DFT results

When AlMe2Cl adsorbed on Si(100)-(2×1), with one Br on each dimer atom (coverage 0.85 per nm², reacted: split into AlCH3ClBr (with Br from the surface, unbound) and CH3 (on Si), 1 Al-C bond opened) is calculated with HSE06-D3//r2SCAN+rVV10 (remark: not checked against measurements; counts from the monomer, though the vapour can be largely dimers; other products may be lower), the reactive adsorption energy from the gas (negative if exothermic) is -1.37 eV.
When HCOOH on amorphous SiO2 bearing 2.1 nm⁻² –OSi(CH3)3 and 2.1 nm⁻² OH (coverage 0.69 per nm², reacted: C2H5O2 (with CH3 from the surface, on Si)) is calculated with RPBE-D3//r2SCAN+rVV10 (remark: not checked against measurements; one small patch, and a learned potential made the glass; the surface is metastable, as it has a lower form; other products may be lower), the reactive adsorption energy from the gas (negative if exothermic) is -0.95 eV.